Simulation summary

[RPBE on r2SCAN geometries] Ti₃SiC₂ (titanium silicocarbide) (No. 194), vacancy-mediated migration of Na, replacing silicon, with a silicon-site vacancy as its partner (remark: not checked against measurements; activation energies built on it missed their lab check): migration energy in the (001) plane = 0.82 eV, highest transition-state energy among the impurity hops, referenced to the ground-state impurity–vacancy complex = 0.69 eV
[LAK with a full core hole on r2SCAN geometries] amorphous In-Ga mixed oxide with a molar In-to-Ga ratio of 2:1, O atom (neighbours Ga at 1.86 Å (which has 4 O), In at 2.10 Å (5 O), In at 2.14 Å (6 O)), melt-quench model no. 8, without defects, 1 eV smearing, energy calibration from the experimental ZnO peak position (remark: not checked against measurements; a learned potential made the glass): O K-edge σ_abs at peak 1 of 2 = 1.14 Mb, σ_peak (O K-edge, 2nd of 2 peaks) = 0.75 Mb
[r2SCAN-D4//ωB97X-D3(BJ)] the gas-phase dissociation PdMe2(PMe3) → PdMe2 + PMe3 (remark: not checked against measurements): ΔE_diss(0 K) = 1.40 eV
[HISS] MgO (magnesia) (No. 225), Re(Mg), net spin moment: 3 μB for charge +2, 2 μB for charge +1 (remark: this method missed its lab check): (+1/+2) charge transition level above the VBM = 4.21 eV, (+1/+2) charge transition level below the CBM = 3.60 eV
[r2SCAN meta-GGA] rhodium interstitial in amorphous Hf₂Si₂O₅N₂, charge q = 0, average of all cells (remark: not checked against measurements; a learned potential made the glass): E_m (10 Å, from lowest-energy site) = 1.92 eV
[PBEsol on HSE06 geometries] rutile (titania), Tc(Ti), charge +1, spin 1, about C2 symmetry, nucleus: Ti with 6 O at 1.93 to 1.99 Å, 3.58 Å from the atom with the most spin, mean of 2 alike (remark: hardly checked against measurements for such a metal): ⁴⁷Ti Fermi contact term a_iso = -1.29 MHz, A_dip(⁴⁷Ti) (A∥ = A_iso + 2A_dip) = -0.29 MHz
[r2SCAN+rVV10] clean (111) surface of platinum, Si atom (in Cl3Si; bonded to 3 Cl, and to Pt of the surface) of the adsorbed product of the step SiCl4 → SiCl3* + Cl*, 0.94 nm⁻² coverage (remark: the program warned about the relaxation's electronic state; the product may have lower forms): shortest Si-Cl bond distance = 2.06 Å, d_max(Si–Cl) = 2.07 Å, length of the Si-Pt bond to the substrate = 2.25 Å, vertical distance above the highest heavy atom of the adsorbate-free surface = 2.4 Å
[PBEsol on rescaled r2SCAN geometries] NiSi (Pnma), free-standing 3 nm thick (010) film, 18 atomic layers, with 3.5 H atoms/nm² adsorbed in an ordered layer on the top face (remark: this method missed its lab check on elements' work functions): average work function of the top and bottom surfaces = 4.81 eV
[HISS] interstitial O near the interface of amorphous Al2O3 on amorphous InGaZnO4, 4.4 Å into the amorphous InGaZnO4 from interface 1, bonded to 2 O at charge +2, bonded to 2 Ga + 1 Zn at charge -2 (remark: one site in one model; the defect moves or rebonds away from this site; not converged with the cell's size; its depth differs with its charge; the same calculation in HSE06 missed its lab check): spacing of the (q/q−1) and (q+1/q) charge transition levels, U_eff = ε(q/q−1) − ε(q+1/q), at q = 0 = 1.23 eV
[HSE06 on r2SCAN geometries] amorphous mixed oxide of indium, gallium and zinc in the atomic proportions 5:1:6, H on metal at an O vacancy holding one H (charge +1) (remark: such values missed their lab check, which had only other elements; a learned potential made the glass; some sites include a lasting rearrangement of the glass): ²H nuclear quadrupole coupling constant C_Q (mean absolute value, 21 sites) = 0.057 MHz, ²H C_Q magnitude (min. of 21 sites) = 0.033 MHz, max abs(C_Q) for ²H over 21 sites = 0.082 MHz, 1σ width of the distribution of ²H quadrupolar coupling (C_Q) magnitudes over 21 sites = 0.014 MHz, magnitude of the ²H quadrupole coupling constant C_Q (e²qQ/h), mean of 3 sites bonded to 2 In = 0.055 MHz, magnitude of the ²H quadrupole coupling constant C_Q (e²qQ/h), mean of 3 sites bonded to 2 In and 1 Zn = 0.046 MHz
[r2SCAN+rVV10] bare alpha-quartz SiO₂ (0001) with a siloxane (Si–O–Si) bridged termination, surface O atom (bonded to Si, and to Hf of the adsorbate; 0.1 Å above the adsorbate-free surface's top heavy atom) beside the adsorbed product of the step HfCl4 → HfCl3* + Cl*, 0.70 nm⁻² coverage (remark: the product may have lower forms): oxygen–silicon bond length = 1.61 Å, bond length between surface O and adsorbate Hf = 2.01 Å
[HSE06 hybrid DFT] alpha-aluminium oxide (No. 167), nearest-neighbor C(Al)–Mg(Al) pair, charge -1, spin 1/2, about C1 symmetry, nucleus: Al with 6 O at 1.76 to 2.08 Å, 2.9 Å from the atom with the most spin (remark: the isotropic part lacks core polarization): ²⁷Al isotropic hyperfine coupling constant = 14.4 MHz, ²⁷Al anisotropic hyperfine constant b (A∥ = a + 2b) = 1.56 MHz